Simulation summary

| Compound | Functional | Remark | Rate per path of hopping along the step's foot (25 °C) [s⁻¹] | Rate per path of hopping along the step's foot (100 °C) [s⁻¹] | Rate per path of hopping along the step's foot (250 °C) [s⁻¹] | Rate per path of hopping along the step's foot (400 °C) [s⁻¹] |
|---|---|---|---|---|---|---|
| a single Bi adatom at a B step (with a triangular microfacet) of Hf(0001) | transition-state theory on PBEsol | the same calculation in r2SCAN+rVV10 missed its lab check on barriers | 2.9e+07 | 2.5e+08 | 2.9e+09 | 1.1e+10 |